{"compound": "monoclinic HfO2", "space_group": "P21/c", "system": "nearest-neighbor La_{Hf}–H_{i} pair, charge -1, spin 1/2, about C1 symmetry, nucleus: O with 4 Hf at 2.09 to 2.38 Å, 2.18 Å from the atom with the most spin", "method": "DD-PBE0 on HSE06 geometries", "remark": "this charge is never the stable one", "¹⁷O A_iso [MHz]": -0.28, "anisotropic part b of the ¹⁷O hyperfine interaction (A∥ = a_iso + 2b) [MHz]": -5.98, "CQ(¹⁷O) [MHz]": 0.95, "N↑ − N↓ in the atom's Voronoi cell [electrons]": 0.077}
{"compound": "bare Ru(0001) surface", "system": "tricarbonyl(2,3-dimethylbutadiene)ruthenium adsorbed on a full inhibitor layer of butanal (bound by butanal → C4H7O* + ½ H2; 3.8 per nm²), less one molecule per cell,, 1.57 nm² cell", "method": "r²SCAN+rVV10", "remark": "not checked against measurements; it binds more strongly between the inhibitors", "ΔE_ads for the molecularly adsorbed state (negative = stable) [eV]": -1.21}